{"formula": "low-density amorphous structure of InGaZnO4 at 4.75 grams per cubic centimetre", "case": "O atom (bonded to 2 In, 1 Ga and 1 Zn at 1.85 to 2.26 Å), undefected host, quenched structure no. 8", "xc": "r²SCAN", "remark": "such values missed their lab check; a learned potential made the glass", "electric quadrupole coupling constant C_Q of the O-17 nucleus [MHz]": 3.50, "quadrupolar asymmetry": 0.31}